Formula & Symmetry & System & Theory & Result & expt. \\
\hline
SrRu2As2 & I4/mmm & - & r²SCAN & density 7.34 g/cm³; energy above competing phases -117 meV/atom; cohesive energy 4.79 eV/atom; states at Fermi level 0.33 per eV per atom & - \\
rhombohedral ordered RuSn0.25Si0.75 & #146 & without spin polarization & r²SCAN & density 8.92 g/cm³; cohesive energy 5.72 eV/atom & - \\
tetragonal potassium telluride (K5Te3) & #87 & - & r²SCAN+rVV10 & density 3.25 g/cm³; energy above competing phases -20 meV/atom; cohesive energy 2.69 eV/atom & - \\
rhombohedral barium nickel oxide (Ba6Ni2O9) & #148 & - & r²SCAN+U & density 5.89 g/cm³; energy above competing phases 26 meV/atom & - \\
orthorhombic manganese vanadium oxide (Mn2VO4) & #36 & - & r²SCAN & density 5.31 g/cm³; energy above competing phases 51 meV/atom; cohesive energy 5.44 eV/atom & - \\
FeVO3(OH) & Cc & - & r²SCAN+U & density 4.50 g/cm³; energy above competing phases 40 meV/atom & - \\
monoclinic lithium titanium vanadium oxide (LiTi2V2O6) & #5 & - & r²SCAN & density 4.67 g/cm³; energy above competing phases 18 meV/atom; cohesive energy 6.20 eV/atom; states at Fermi level 0.04 per eV per atom & - \\
rhombohedral SrCO3 & #155 & - & GGA-PBE & density 3.29 g/cm³; energy above competing phases 32 meV/atom; cohesive energy 6.03 eV/atom & SrCO3 (strontianite, Pnma): density = 3.8 g/cm³ (specific gravity of mineral) \\